HSE12 run on WMo9 (P4/mmm), (110) surface, 4.4 Å film (remark: doubtful: it includes the strain energy of another functional's geometry) finished: surface energy = 3.2 J/m2